First-principles data

Crystal  Method  Remark  W_sep (to plain, relaxed crystal faces) [J/m^2]  Bulk cleavage energy on the grain boundary planes [J/m^2]
(410) symmetric tilt boundary between bcc Ta grains with a Σ17 misorientation about [001]  r²SCAN  not checked against measurements  4.05  5.53